Bi1 Br1 Ca2 (I4₁/amd) by r2SCAN+rVV10 → mass density 4.84 g/cm3, formation energy with respect to competing phases 37 meV atom⁻¹, atomization energy per atom 3.64 eV per atom
Mn1 N2 Ti1 (Pna2₁) by DFT-r2SCAN → mass density 4.44 g/cm3, formation energy with respect to competing phases 51 meV atom⁻¹, atomization energy per atom 5.59 eV per atom
Ga2 Li3 O6 Tl1 (Pc) by r2SCAN+rVV10 → mass density 5.59 g/cm3, formation energy with respect to competing phases 20 meV atom⁻¹, atomization energy per atom 4.45 eV per atom
Al6 Bi2 C12 Hf3 Na1 Zr6 (P3̄m1) by DFT-r2SCAN → mass density 7.27 g/cm3, formation energy with respect to competing phases 34 meV atom⁻¹, atomization energy per atom 6.42 eV per atom, Fermi-level density of states 0.18 per eV per atom
Al1 Cs1 S3 (P2₁/c) by r2SCAN+rVV10 → mass density 3.04 g/cm3, formation energy with respect to competing phases 21 meV atom⁻¹, atomization energy per atom 3.97 eV per atom
SrLa5W2O12Cl5 (P-1) by r2SCAN+rVV10 → mass density 6.10 g/cm3, formation energy with respect to competing phases 38 meV atom⁻¹, atomization energy per atom 6.46 eV per atom
Ag2 In1 S4 Tl1 (I4̄) by r2SCAN+rVV10 → mass density 5.56 g/cm3, formation energy with respect to competing phases 30 meV atom⁻¹, atomization energy per atom 3.33 eV per atom
Mg3BN3 (P63/mmc) by DFT-r2SCAN → mass density 2.42 g/cm3, formation energy with respect to competing phases 12 meV atom⁻¹, atomization energy per atom 4.71 eV per atom [measured: density 2.4 g/cm³ (hexagonal, Mg3BN3(I), low-pressure phase, calculated from lattice parameters)]
Bi4 Hg1 O16 W3 (Cc) by DFT-r2SCAN → mass density 9.06 g/cm3, formation energy with respect to competing phases 9 meV atom⁻¹, atomization energy per atom 5.09 eV per atom
N2 O4 Sc5 (P3̄m1) by DFT-r2SCAN → mass density 4.20 g/cm3, atomization energy per atom 6.72 eV per atom, Fermi-level density of states 0.152 per eV per atom
B2 Nb1 (C2/m) by DFT-r2SCAN → mass density 6.52 g/cm3, atomization energy per atom 6.85 eV per atom, Fermi-level density of states 0.276 per eV per atom [measured: B2 Nb1 (P6/mmm): density 6.9 g/cm³, cohesive energy 480.3 kcal/mol, or 6.943 eV per atom (derived from the formation enthalpy)]
Ni1 O6 V2 (C2/m) by DFT-r2SCAN → mass density 3.81 g/cm3, formation energy with respect to competing phases 17 meV atom⁻¹, atomization energy per atom 5.68 eV per atom
CsWO3F (P-1) by DFT-r2SCAN → mass density 5.72 g/cm3, formation energy with respect to competing phases 8 meV atom⁻¹, atomization energy per atom 5.60 eV per atom
Ca3 Co2 O6 (R3̄c) by DFT-r2SCAN → mass density 4.54 g/cm3, formation energy with respect to competing phases 37 meV atom⁻¹, atomization energy per atom 5.35 eV per atom
Ca7 F15 Gd1 O1 (P6̄m2) by DFT-r2SCAN → mass density 4.28 g/cm3, formation energy with respect to competing phases 236 meV atom⁻¹
In7 P8 S32 Tl1 (I4̄) by HSE06+D3 → mass density 3.41 g/cm3
Bi1 Cs2 S4 Y1 (P2/c) by r2SCAN+rVV10 → mass density 4.89 g/cm3, formation energy with respect to competing phases 0 meV atom⁻¹, atomization energy per atom 4.15 eV per atom
Ga3 Ni3 Sn1 (P3̄m1) by DFT-r2SCAN → mass density 8.03 g/cm3, atomization energy per atom 3.97 eV per atom, Fermi-level density of states 0.414 per eV per atom
Ge1 Os1 S1 (P2₁2₁2₁) by r2SCAN+rVV10 → mass density 10.23 g/cm3, formation energy with respect to competing phases 17 meV atom⁻¹, atomization energy per atom 5.56 eV per atom
Ag2AuGe (Pmmn) by DFT-r2SCAN → mass density 11.53 g/cm3, formation energy with respect to competing phases 141 meV atom⁻¹, atomization energy per atom 3.17 eV per atom, Fermi-level density of states 0.28 per eV per atom
Sc2 Se2 Te1 (R3̄m) by r2SCAN+rVV10 → mass density 4.73 g/cm3, atomization energy per atom 4.98 eV per atom
Zr5In12Sn3 (I4/m) by DFT-r2SCAN → mass density 8.12 g/cm3, formation energy with respect to competing phases 23 meV atom⁻¹, atomization energy per atom 3.67 eV per atom, Fermi-level density of states 0.22 per eV per atom
Hf4Ni2O (Fd-3m) by DFT-r2SCAN → mass density 12.88 g/cm3, formation energy with respect to competing phases 11 meV atom⁻¹, atomization energy per atom 6.47 eV per atom, Fermi-level density of states 0.63 per eV per atom
BaBe13 (P-3) by DFT-r2SCAN → mass density 2.70 g/cm3, formation energy with respect to competing phases 43 meV atom⁻¹, atomization energy per atom 3.63 eV per atom, Fermi-level density of states 0.20 per eV per atom
Sr2La2O5 (R-3m) by DFT-r2SCAN → mass density 5.78 g/cm3, formation energy with respect to competing phases 28 meV atom⁻¹, atomization energy per atom 6.18 eV per atom
Al1 I32 K24 Mg3 (Fm3̄m) by r2SCAN+rVV10 → mass density 3.18 g/cm3, formation energy with respect to competing phases 43 meV atom⁻¹, atomization energy per atom 2.83 eV per atom
Mn1 Pa1 Ru2 (R3̄m) by DFT-r2SCAN → mass density 11.48 g/cm3, formation energy with respect to competing phases 16 meV atom⁻¹, atomization energy per atom 5.90 eV per atom, Fermi-level density of states 0.52 per eV per atom
As2 Cu1 Li4 Na1 (Cc) by DFT-r2SCAN → mass density 3.39 g/cm3, atomization energy per atom 2.75 eV per atom
Al3 In1 P4 (P6₃mc) by DFT-r2SCAN → mass density 3.06 g/cm3, formation energy with respect to competing phases 11 meV atom⁻¹, atomization energy per atom 3.99 eV per atom
Hf1 O3 Pb1 (Pnma) by DFT-r2SCAN → mass density 10.37 g/cm3, formation energy with respect to competing phases 27 meV atom⁻¹, atomization energy per atom 6.29 eV per atom
Pb2HfO4 (Aea2) by DFT-r2SCAN → mass density 9.80 g/cm3, formation energy with respect to competing phases 100 meV atom⁻¹, atomization energy per atom 5.58 eV per atom
Pd6AsS (P21/c) by DFT-HSE06 → mass density 9.93 g/cm3, formation energy with respect to competing phases 17 meV atom⁻¹